amorphous 1:4:1 indium-gallium-zinc oxide, O atom (bonded to 1 In and 2 Ga; 1.81 Å from the defect) at interstitial H (charge -1; as a hydroxyl; nearest metals Zn at 2.4 Å, Ga at 2.5 Å, Zn at 2.6 Å, Ga at 2.6 Å and In at 3.1 Å); LAK on r²SCAN geometries (remark: such values missed their lab check; a learned potential made the glass; metals trap two of the electrons, and in HSE06 such forms are almost never as stable as charge +1; includes a lasting rearrangement of the glass); ¹⁷O C_Q -3.42 MHz
amorphous In-Zn oxide (In:Zn = 1:2), O atom (bonded to 2 In and 2 Zn at 1.98 to 2.21 Å), defect-free, quenched sample 6; LAK on r²SCAN geometries (remark: such values missed their lab check; a learned potential made the glass; the sign means little, as η is near 1); ¹⁷O C_Q -2.58 MHz
amorphous In-Ga-Zn oxide (In:Ga:Zn = 5:1:6), O atom (bonded to 1 In, 1 Ga and 2 Zn at 1.87 to 2.15 Å), defect-free, quenched sample 5; r²SCAN with semicore states (remark: such values missed their lab check; a learned potential made the glass); ¹⁷O C_Q 1.70 MHz
amorphous indium gallium oxide with an atomic In:Ga ratio of 1:2, O atom (bonded to 2 In and 1 Ga; 2.38 Å from the defect) at interstitial H (charge -1; as a hydroxyl; nearest metals Ga at 2.4 Å, Ga at 2.5 Å, Ga at 2.8 Å, In at 2.9 Å and In at 3.2 Å); DFT-r2SCAN (remark: such values missed their lab check; a learned potential made the glass; metals trap two of the electrons, and in HSE06 such forms are almost never as stable as charge +1; includes a lasting rearrangement of the glass); ¹⁷O C_Q 5.49 MHz; quadrupole asymmetry parameter η 0.41
amorphous In-Ga oxide (In:Ga = 3:1), O atom (bonded to 4 In at 2.14 to 2.25 Å), defect-free, quenched sample 5; r²SCAN with semicore states (remark: such values missed their lab check; a learned potential made the glass); ¹⁷O C_Q -1.51 MHz
amorphous InGaZnO4 with a low mass density of 5.53 g cm⁻³, O atom (bonded to 2 In and 1 Zn; 3.21 Å from the defect) at an O vacancy with one H 2.2 Å away (charge -1; as H on metal; the missing O was bonded to 2 In and 1 Ga; the metals nearest to the vacant site are In at 1.4 Å, In at 1.9 Å, Ga at 2.9 Å, Zn at 3.0 Å and Ga at 3.1 Å); HSE06 on r²SCAN geometries (remark: such values missed their lab check; a learned potential made the glass; it may ionize in a larger cell; metals trap two of the electrons, and in HSE06 such forms are almost never as stable as charge +1); ¹⁷O C_Q 4.92 MHz
amorphous Ga-Zn oxide (Ga:Zn = 2:1), O atom (bonded to 3 Ga at 1.86 to 1.88 Å) (the 2nd highest in coupling of 3 such), defect-free, quenched sample 8; r²SCAN with semicore states (remark: such values missed their lab check; a learned potential made the glass); ¹⁷O C_Q 5.52 MHz
amorphous In-Ga-Zn oxide (In:Ga:Zn = 3:1:1), O atom (bonded to 3 In and 1 Zn at 1.97 to 2.26 Å), defect-free, quenched sample 5; LAK on r²SCAN geometries (remark: such values missed their lab check; a learned potential made the glass; the sign means little, as η is near 1); ¹⁷O C_Q -1.37 MHz
amorphous In-Zn oxide (In:Zn = 2:1), O atom (bonded to 2 In and 2 Zn; 3.51 Å from the defect) at an O vacancy holding one H (charge -1; as H on metal; the missing O was bonded to 3 In and 1 Zn; nearest metals In at 1.9 Å, In at 2.1 Å, In at 2.6 Å, Zn at 2.7 Å and In at 2.9 Å); DFT-r2SCAN (remark: such values missed their lab check; a learned potential made the glass; it may ionize in a larger cell; metals trap two of the electrons, and in HSE06 such forms are almost never as stable as charge +1; the sign means little, as η is near 1); ¹⁷O C_Q 2.25 MHz; quadrupole asymmetry parameter η 0.90
amorphous 2:1:3 indium-gallium-zinc oxide, O atom (bonded to 2 In, 1 Ga and 1 Zn; 3.24 Å from the defect) at interstitial H (charge -1; as a hydroxyl; nearest metals Zn at 2.4 Å, Ga at 2.5 Å, Ga at 2.5 Å, Ga at 2.6 Å and Zn at 3.3 Å); LAK on r²SCAN geometries (remark: such values missed their lab check; a learned potential made the glass; metals trap two of the electrons, and in HSE06 such forms are almost never as stable as charge +1; includes a lasting rearrangement of the glass); ¹⁷O C_Q -4.10 MHz
amorphous 1:2:1 indium-gallium-zinc oxide, O atom (bonded to 3 Ga; 2.82 Å from the defect) at an O vacancy (charge 0; the missing O was bonded to 1 In and 3 Ga; nearest metals Ga at 1.4 Å, In at 2.0 Å, Ga at 2.3 Å, Ga at 2.6 Å and Ga at 3.5 Å); DFT-r2SCAN (remark: such values missed their lab check; a learned potential made the glass); ¹⁷O C_Q 6.60 MHz; quadrupole asymmetry parameter η 0.24
amorphous gallium zinc oxide with an atomic Ga:Zn ratio of 5:1, O atom (bonded to 3 Ga; 2.95 Å from the defect) at an O vacancy holding one H (charge +1; as H on metal; the missing O was bonded to 3 Ga; nearest metals Ga at 1.7 Å, Ga at 1.8 Å, Ga at 2.6 Å, Ga at 3.3 Å and Ga at 3.4 Å); DFT-r2SCAN (remark: such values missed their lab check; a learned potential made the glass; includes a lasting rearrangement of the glass); ¹⁷O C_Q 6.03 MHz; quadrupole asymmetry parameter η 0.56